Calculated properties

With HISS + transition-state theory with a kT/h prefactor, we obtain for a Si dangling bond (three Si back bonds) near the interface of HfO₂/SiO₂/Si(001) (0.6 Å into the Si from interface 4, the lower (001) face of Si against SiO2, total charge 0, reaction: Si-H + H2O → Si-OH + H2) (remark: one path at one site in one model; an end point may not be fully relaxed; more than one step, with one saddle converged; the products have a lower arrangement; not checked against measurements) a log10 of the backward rate constant in s⁻¹, including ZPE correction, at 125 °C of -11.1 and a log10 of the backward rate constant in s⁻¹, including ZPE correction, at 400 °C of -1.1.
Calculations on the reaction Mo(OH)* → Mo* + OH* on Si-terminated tetragonal MoSi2(112) with r2SCAN+rVV10//rev-vdW-DF2 (remark: this method puts whole depositions too far uphill) yield a reaction energy for separately adsorbed reactants and products of 0.13 eV.
Calculations on solid C3H9B3Cl3N3 (SMILES CN1B(Cl)N(C)B(Cl)N(C)B1Cl) (molecular crystal in the P-1 structure, primitive cell of 4 formula units) with r2SCAN+rVV10//rev-vdW-DF2 (remark: the same calculation in rev-vdW-DF2 missed its lab check on differences between like compounds; melting and decomposition are ignored) yield a base-10 logarithm of the vapor pressure in Pa at 25 °C of -1.6, a base-10 logarithm of the vapor pressure in Pa at 50 °C of -0.2, a base-10 logarithm of the vapor pressure in Pa at 100 °C of 1.9, a base-10 logarithm of the vapor pressure in Pa at 150 °C of 3.5 and a temperature giving 1 Torr saturation vapor pressure over the solid of 381 K.
Calculations on CH₂CCCCH₂ on a ScSi(010) surface terminated by both Sc and Si atoms (indexed with c < a < b) with rev-vdW-DF2 yield a ΔE_ZPE,ads of 0.02 eV, an adsorbate net charge from Bader charge analysis of -2.36 e, a work function change upon adsorption at one adsorbate per 1.16 nm² of 0.61 eV and a highest harmonic wavenumber of the adsorbate of 3049 cm-1.
With r2SCAN+rVV10, we obtain for an inhibitor layer of trimethoxy(phenyl)silane (bound by SiPh(OMe)3 → SiC9H13O3* + ½ H2) on clean W(110) surface (supercell area of 1.48 nm²) (remark: this method missed its lab check on layers' densities and losses; a molecule has in effect broken) a ΔE_rxn per added molecule, 0.7 → 1.3 nm⁻² of -3.03 eV and a ΔE_rxn per added molecule, 1.3 → 2 nm⁻² of -1.21 eV.
With r2SCAN+rVV10, we obtain for the reaction O-[C3H9Si]* + MoCl5 → O-MoCl4* + [C3H9Si]Cl at a full inhibitor layer of (dimethylamino)trimethylsilane (bound by SiMe3(NMe2) + H* → SiC3H9* + C2H7N; 2.7 per nm²) on amorphous Al₂O₃ film surface with an areal OH density of 7.2/nm² (supercell area of 1.11 nm²) (remark: not checked against measurements; one patch of a glass that a learned potential made; the slab has a lower form) an apparent barrier (transition state vs. separated reactants) of 0.75 eV, an activation barrier from the adsorbed state of 1.43 eV, a ΔE, separated reactants → adsorbed products of -1.16 eV and a reaction energy from the separated reactants to the separated products of -0.68 eV.
Calculations on the reaction CH3CC* → CH2CC* + H* on Co(0001) with rev-vdW-DF2 (remark: this method missed its lab check) yield an energy barrier for the surface reaction from the adsorbed initial state of 0.72 eV.
Calculations on the band of the symmetric Si-H stretch of SiH3 bonded to Si (one mode per cell) at the reacting site after the step Si2H6(g) → SiH3* + SiH3* (at neighbouring atoms of two dimers in one row (bare Si and bare Ge)) on Si(001)-2×1 with all other surface sites capped by H (simulation cell of 2.4 nm²) with rev-vdW-DF2 (remark: not checked against measurements; the product may have lower forms) yield an infrared band strength per cell for out-of-plane polarisation of 10 km/mol.
With LC-ωPBE-D3(BJ)/SMD//B3LYP-D4 with no outer waters, we obtain for the aqueous conversion of [GaCl3(H2O)] (tetrahedral, singlet) to [GaCl3(H2O)3] (octahedral, singlet) (atom balance closed with H2O(liq)) (remark: not checked against measurements) a standard free energy change ΔG° at 25 °C of 35.1 kJ/mol.
Calculations on an O atom (bonded to 1 In and 2 Ga; 3.62 Å from the defect) at interstitial H (charge -1; as a hydroxyl; nearest metals Zn at 2.3 Å, Zn at 2.5 Å, Ga at 2.6 Å, Zn at 2.6 Å and Ga at 2.7 Å) in InGaZnO₄ with an amorphous structure with HSE06 on r2SCAN geometries (remark: such values missed their lab check; a learned potential made the glass; metals trap two of the electrons, and in HSE06 such forms are almost never as stable as charge +1) yield an electric quadrupole coupling constant C_Q of the O-17 nucleus of 6.02 MHz.
Calculations on the reaction Zn(C2H5)2(g) + MoO2Br2(g) → Mo(s) + ZnBr2(g) + C2H6(g) + 2 CO(g) + 2 H2(g) with r2SCAN+rVV10//rev-vdW-DF2 (remark: this method missed its lab check, putting depositions too far uphill) yield a ΔE_elec of reaction of 2.12 eV, a Gibbs reaction energy at 200 °C, all gases at 1 bar each of -0.76 eV, a Gibbs reaction energy at 300 °C, all gases at 1 bar each of -1.27 eV and a Gibbs reaction energy at 400 °C, all gases at 1 bar each of -1.77 eV.
Calculations on B on Si's site next to P on Si's site in β-Si3N4 (space group P63/m) (charge +1, spin 1/2, about C1 symmetry, nucleus: Si with 4 N at 1.71 to 1.82 Å, 1.82 Å from the atom with the most spin) with r2SCAN on HSE06 geometries (remark: the isotropic part lacks core polarization) yield an A_iso(²⁹Si) of 24.4 MHz and a ²⁹Si anisotropic HFCC A_aniso (A∥ = A_iso + 2A_aniso) of 0.31 MHz.
With r2SCAN+rVV10, we obtain for the reaction NH2* + aniline → NHPh* + NH3 (surface group's replacement) on (10-10) face of AlN with all outermost Al singly NH₂-terminated and all outermost N singly H-terminated (simulation cell of area 0.93 nm²) a product bond length r(Al–N) for the newly formed bond of 1.85 Å.
Calculations on the electron-attachment-induced fragmentation of vapor-phase InBr₂I into InBrI⁻ and neutral Br with B2GP-PLYP-D3(BJ)//ωB97X-D3(BJ) (remark: not checked against measurements) yield a thermodynamic threshold (T = 0 K) of -0.20 eV.
Calculations on antimony substituting for sulfur (Sb_S) in zinc-blende CdS with DD-RSH-CAM yield a r_min(Sb–Cd), charge state q = 0 of 2.73 Å and a Sb displacement from the ideal lattice site, charge state 0 of 0.03 Å.
Calculations on an additional O atom in a-Ta₄N (in one cell, at the highest saddle of the easiest endless path, with nearby atoms Ta 2.02, Ta 2.06, Ta 2.17, N 2.32, Ta 2.40 Å away, without zero-point energy) with r²SCAN (remark: not checked against measurements; for H in metallic glasses such barriers are mostly above the measured ones; a learned potential made the glass) yield a per-atom activation energy of the permeation coefficient with spin-triplet O₂ gas as the reference of -2.44 eV and an energy barrier to diffusion E_diff of 1.90 eV.